At the PBEsol level, the (100) surface of SnSi2Ge3 [I-4m2] (8.1 Å film, hydrogen-capped) shows a calculated VBM–CBM gap of 0.80 eV.

At the PBEsol level, Pt3SiGe [Cmcm] shows a density ρ of 14.71 g/cm3, a mean nearest-neighbor separation of 2.492 angstrom, a unit cell dimension a of 3.441 angstrom, a unit-cell edge length b of 12.02 angstrom, a lattice parameter c of 7.494 angstrom and an average bond length from Ge to its 7 closest atoms of 2.619 angstrom.

At the PBE level, a neutral missing indium atom (VIn) in a sheet of ordered In0.5Ga0.5Se (32 atoms/cell) shows a M_tot per cell of 1 μ_B and a largest single-site spin moment (m_max) of 0.142 μ_B.

At the PET-OMAD-S (machine-learned potential) level, the (110) surface of Li2GaPTe [P4/mmm] (5.0 Å film) shows a surface formation energy of 0.35 J/m².